DFT results

crystal; space group; method; result
Ni14PdCu; Amm2; r2SCAN meta-GGA; "electric field gradient Vzz at Pd -1.17 ×10²¹ V/m²; palladium electric field gradient (EFG) asymmetry parameter 0.08; Pd NQCC (absolute value) 18.6 MHz; highest nuclear quadrupole resonance frequency of palladium 5.58 MHz; electric field gradient Vzz at Cu -1.38 ×10²¹ V/m²; copper electric field gradient (EFG) asymmetry parameter 0.29"
La4RhPTe2; P2/m; r²SCAN+rVV10; "electric field gradient Vzz at Rh 12.7 ×10²¹ V/m²; rhodium electric field gradient (EFG) asymmetry parameter 0.05; electric field gradient Vzz at P -1.57 ×10²¹ V/m²; phosphorus electric field gradient (EFG) asymmetry parameter 0.41"
RuSiON5H12F7; Pc; r²SCAN+rVV10; "electric field gradient Vzz at O 8.95 ×10²¹ V/m²; oxygen electric field gradient (EFG) asymmetry parameter 0.02; O NQCC (absolute value) 5.54 MHz; highest nuclear quadrupole resonance frequency of oxygen 1.66 MHz"
V12AlSn2Sb; Pmmm; r2SCAN meta-GGA; "electric field gradient Vzz at Al -0.68 ×10²¹ V/m²; aluminum electric field gradient (EFG) asymmetry parameter 0.41; Al NQCC (absolute value) 2.43 MHz; highest nuclear quadrupole resonance frequency of aluminum 0.706 MHz; electric field gradient Vzz at Sn 0.55 ×10²¹ V/m²; tin electric field gradient (EFG) asymmetry parameter 0.32"
C18H16FNO2; P21; r²SCAN+rVV10; "electric field gradient Vzz at N 3.28 ×10²¹ V/m²; nitrogen electric field gradient (EFG) asymmetry parameter 0.35; N NQCC (absolute value) 1.62 MHz; highest nuclear quadrupole resonance frequency of nitrogen 1.36 MHz; electric field gradient Vzz at F 27.2 ×10²¹ V/m²; fluorine electric field gradient (EFG) asymmetry parameter 0.17"
ScNi2Cu3; P6/mmm; r2SCAN meta-GGA; "electric field gradient Vzz at Sc 4.93 ×10²¹ V/m²; scandium electric field gradient (EFG) asymmetry parameter 0.00; Sc NQCC (absolute value) 26.2 MHz; highest nuclear quadrupole resonance frequency of scandium 5.62 MHz; electric field gradient Vzz at Ni -0.54 ×10²¹ V/m²; nickel electric field gradient (EFG) asymmetry parameter 0.00"
Sr2SnBi4; I4/mmm; r²SCAN+rVV10; "electric field gradient Vzz at Bi -65.3 ×10²¹ V/m²; bismuth electric field gradient (EFG) asymmetry parameter 0.83; Bi NQCC (absolute value) 666 MHz; highest nuclear quadrupole resonance frequency of bismuth 105 MHz"
Cs2PbCd2S4; C2/m; r²SCAN+rVV10; "electric field gradient Vzz at Cd -7.71 ×10²¹ V/m²; cadmium electric field gradient (EFG) asymmetry parameter 0.84"